organosilicate glass (SiCOH) with 25% of its bridges as Si-CH₂-Si (Si₃₂C₁₆O₄₈H₃₂ model), reaction Si-C + HBr → Si-Br + H-C of one molecule with one Si-C bond, pre-reactive complex, single site picked for low TS energy, d(Si–C) = 1.87 Å, attacked Si coordination 2 O + 2 C, leaving C coordination 2 H + 2 Si, angles to the bond at C = 109°, 110°, 111° / r2SCAN+rVV10 (remark: the glass is a bond-switching model) / Bader charge of the attacked Si 3.03 e / Bader charge of the leaving C -1.45 e / Bader charge of the molecule's Br -0.23 e / Bader charge of the transferred H 0.22 e
amorphous Si₄₀O₇₀ cell representing SiOₓ at x = 1.75, reaction Si-O + HBr → Si-Br + H-O of one molecule with one Si-O bond, with the unreacted molecule near a typical 1.63 Å bond between the Si to be attacked (4 O neighbors) and the leaving O (2 Si neighbors, bond angle 137°) / r2SCAN+rVV10 (remark: the glass is a bond-switching model) / Bader charge of the attacked Si 3.26 e / Bader charge of the leaving O -1.63 e / Bader charge of the molecule's Br -0.12 e / Bader charge of the transferred H 0.16 e